Calculated properties

- Sc4Rh2PtGa in R-3m, neutral vacant gallium site, pure-element reservoirs, 32-atom supercell: vdW-DF-cx (remark: doubtful: it includes the strain energy of another functional's geometry) formation energy 1.53 eV